Calculated properties

We ran r2SCAN on Nb6Cr5Ni [Immm] (-1.2% uniaxial strain along [001]) and found that its near-Fermi-level density of states (DOS, window half-width ≈ 0.4 eV) is 0.903 states/eV per atom, its E_strained − E_unstrained is 0.797 meV/atom and its applied uniaxial stress (σ > 0 for tension) is -1.712 GPa.